Simulation summary

When a C atom (in C10H14IrO4; bonded to H and 2 C; one of 2 alike) of the adsorbed product of the step N-H* + Ir(acac)3 → N-Ir(acac)2* + Hacac on (0001) surface of β-Si3N4 with NH2 and NH coverages of 6.0 and 6.0 nm⁻² (surface coverage 0.67 nm⁻²) is calculated with HSE06 ΔSCF on r2SCAN+rVV10 geometries (remark: not checked against measurements; the product may have lower forms; less sure, as electrons probably drifted into a level that the hole pulls down), the core-level C 1s binding-energy shift (relative to C bonded to H and 2 C in gaseous Ir(acac)3) is -0.65 eV.
We ran RPBE ΔSCF on r2SCAN+rVV10 geometries on a C atom (bonded to 3 H and S) of intact adsorbed MeSO3H on pristine Ru(0001) (surface coverage 0.99 nm⁻²) (remark: not checked against measurements; at best metastable, as a reacted form is lower; the hole is probably overscreened in this small cell; a charge-transfer final state, so the main line may lie higher) and found that its core-level C 1s binding-energy shift (relative to C bonded to 3 H and S in gaseous MeSO3H, after adding the adsorbate-free surface's work function) is -0.30 eV.
We ran PBEsol ΔSCF on r2SCAN+rVV10 geometries on a C atom (bonded to 3 H and C; one of 6 alike) of intact adsorbed La(iPrCp)3 on α-cristobalite SiO2 (101) with silanol number αOH = 4.9 nm⁻² (single silanols) (surface coverage 0.61 nm⁻²) (remark: not checked against measurements) and found that its core-level C 1s binding-energy shift (relative to C bonded to 3 H and C in gaseous La(iPrCp)3, 1.52 Å from its heavy neighbour) is -0.45 eV.
When a C atom (in C3NiO3; bonded to O and Ni; one of 2 alike) of reacted Ni(CO)4 (split into C3NiO3 (on Ni and Si) and CO (on Ni)) on pristine (010) facet of Pnma NiSi (smallest lattice constant b) (surface coverage 0.89 nm⁻²) is calculated with PBEsol ΔSCF on r2SCAN+rVV10 geometries (remark: not checked against measurements; the thin slab distorts; the surface is metastable, as it has a lower form; other products may be lower), the core-level C 1s binding-energy shift (relative to C bonded to O and Ni in gaseous Ni(CO)4, after adding the adsorbate-free surface's work function) is -3.01 eV.
We ran r2SCAN ΔSCF on r2SCAN+rVV10 geometries on a C atom (in CH3; bonded to 3 H, and to 3 Mo of the surface) of reacted AlMe2(OiPr) (split into C4H10AlO (on Mo and O) and CH3 (on Mo)) on 0.5 ML O(3-fold hollow)/Mo(110)-(2×1) (surface coverage 0.89 nm⁻²) (remark: not checked against measurements; other products may be lower) and found that its core-level C 1s binding-energy shift (relative to C bonded to 3 H and Al in gaseous AlMe2(OiPr), after adding the adsorbate-free surface's work function) is -0.70 eV, its initial-state part of the C 1s shift (relative to C bonded to 3 H and Al in gaseous AlMe2(OiPr), after adding the adsorbate-free surface's work function) is 2.31 eV and its final-state (screening) part of the C 1s shift (relative to C bonded to 3 H and Al in gaseous AlMe2(OiPr), after adding the adsorbate-free surface's work function) is -3.01 eV.
We ran HSE06 ΔSCF on r2SCAN+rVV10 geometries on a C atom (in C2H6Ga; bonded to 3 H and Ga; C-Ga 1.97 Å) of reacted GaMe3 (split into C2H6Ga (on O) and CH3 (on Ga)) on bare amorphous InGaZnO4 (coverage 0.86 per nm²) (remark: not checked against measurements; one small patch, and a learned potential made the glass; other products may be lower) and found that its core-level C 1s binding-energy shift (relative to C bonded to 3 H and Ga in gaseous GaMe3) is 0.41 eV.
We ran PBEsol ΔSCF on r2SCAN+rVV10 geometries on a C atom (in C4FeO4; bonded to O and Fe; one of 2 alike) of reacted Fe(CO)5 (split into C4FeO4 (on Cu) and CO (on Cu)) on bare Cu(111) (coverage 1.14 per nm²) (remark: not checked against measurements; other products may be lower) and found that its core-level C 1s binding-energy shift (relative to C bonded to O and Fe in gaseous Fe(CO)5, the mean over its unlike such atoms, after adding the adsorbate-free surface's work function) is -2.97 eV.
When a C atom (in C2H5; bonded to 2 H and C, and to Si of the surface) of reacted GaEt3 (split into C4H10ClGa (with Cl from the slab, with no bond to the surface) and C2H5 (on Si)) on Cl-terminated Si(100)-(2×1) (one Cl per dimer atom) (surface coverage 0.85 nm⁻²) is calculated with HSE06 ΔSCF on r2SCAN+rVV10 geometries (remark: not checked against measurements; other products may be lower), the core-level C 1s binding-energy shift (relative to C bonded to 2 H, C and Ga in gaseous GaEt3) is -0.28 eV.
We ran PBEsol ΔSCF on r2SCAN+rVV10 geometries on a C atom (bonded to 2 H, C and Al; C-C 1.54 Å, C-Al 1.99 Å) of intact adsorbed AlEt3 on pristine (0001) facet of α-phase Al2O3 (surface coverage 0.73 nm⁻²) (remark: not checked against measurements; at best metastable, as a reacted form is lower) and found that its core-level C 1s binding-energy shift (relative to C bonded to 2 H, C and Al in gaseous AlEt3) is -0.71 eV.
When a C atom (bonded to 3 H and N; one of 4 alike) of intact adsorbed Hf(NEtMe)4 on adsorbate-free CoSi2(111) cut to expose an intact Si-Co-Si sandwich layer (surface coverage 0.91 nm⁻²) is calculated with RPBE ΔSCF on r2SCAN+rVV10 geometries (remark: not checked against measurements), the core-level C 1s binding-energy shift (relative to C bonded to 3 H and N in gaseous Hf(NEtMe)4, after adding the adsorbate-free surface's work function) is -0.22 eV.
When a C atom (in C6H5CoO; bonded to O and Co, and to Ir of the surface) of the adsorbed product of the step CoCp(CO)2 → Co(C5H5)(CO)* + CO* on pristine Ir(111) (surface coverage 0.98 nm⁻²) is calculated with PBEsol ΔSCF on r2SCAN+rVV10 geometries (remark: not checked against measurements; the product may have lower forms), the core-level C 1s binding-energy shift (relative to C bonded to O and Co in gaseous CoCp(CO)2, after adding the adsorbate-free surface's work function) is -1.48 eV.
When a C atom (in C3H9Si; bonded to 3 H and Si; one of 3 alike) of the adsorbed product of the step O-H* + SiMe3(NMe2) → O-SiMe3* + HNMe2 on hydroxylated (001) surface of anatase TiO2 with 4.7 terminal OH groups per nm² (surface coverage 0.78 nm⁻²) is calculated with HSE06 ΔSCF on r2SCAN+rVV10 geometries (remark: not checked against measurements; the real surface's full reconstruction is left out; the product may have lower forms), the core-level C 1s binding-energy shift (relative to C bonded to 3 H and Si in gaseous SiMe3(NMe2)) is -0.50 eV.
When a C atom (bonded to 3 H and Si; one of 3 alike) of intact adsorbed SiMe3(OEt) on amorphous HfO2 with 6.7 OH per nm² (coverage 0.84 per nm²) is calculated with PBEsol ΔSCF on r2SCAN+rVV10 geometries (remark: not checked against measurements; one small patch, and a learned potential made the glass), the core-level C 1s binding-energy shift (relative to C bonded to 3 H and Si in gaseous SiMe3(OEt)) is -1.05 eV.
When a C atom (in C4H10O3P; bonded to 3 H and C) of reacted BuPO3H2 (split into C4H10O3P (on Zr) and H (on O)) on hydroxylated monoclinic ZrO2 (-111) facet with 4.5 μ-OH groups per nm² (surface coverage 0.75 nm⁻²) is calculated with HSE06 ΔSCF on r2SCAN+rVV10 geometries (remark: not checked against measurements; other products may be lower), the core-level C 1s binding-energy shift (relative to C bonded to 3 H and C in gaseous BuPO3H2) is -0.92 eV.
When a C atom (bonded to 4 Si at 1.75 to 1.93 Å; 1.7 Å from the defect's centre; 2.3 Å into the 4H-SiC from the interface) at a Si dangling bond (backed by three C) (charge +1; 1.1 Å into the 4H-SiC from the interface) in a stack of SiO2/4H-SiC(11-20) is calculated with r2SCAN ΔSCF on HSE06 geometries (remark: atoms' shifts narrowly missed their lab check; one small model of the interface), the core-level C 1s binding-energy shift (relative to the same atom without the defect) is 1.14 eV.
We ran HSE06 ΔSCF on r2SCAN+rVV10 geometries on a C atom (bonded to 2 O, and to O of the surface) of intact adsorbed CO2 on clean (100)-oriented MgO surface (surface coverage 0.71 nm⁻²) (remark: not checked against measurements; less sure, as electrons probably drifted into a level that the hole pulls down) and found that its core-level C 1s binding-energy shift (relative to C bonded to 2 O in gaseous CO2) is -3.83 eV.